Formula	Case	Theory	Remark	net number of Mo atoms deposited per unit area per cycle at 400 °C [atoms/nm²]
thermal ALD of Mo on Mo(110) from Mo((CH3)3CN)2Cl2, then NH3	doses: 10 Pa for 2 s then 100 Pa for 10 s, with 5 s purges	a mean-field microkinetic model on optB88-vdW//rev-vdW-DF2 (worse than guessing on published processes)	this model missed its lab check; the model has no sink for the precursor's carbon, so any that stays limits growth; no growth of Mo, with solid C favoured; that may be false, as this functional puts deposition too far uphill; not yet steady	0.0064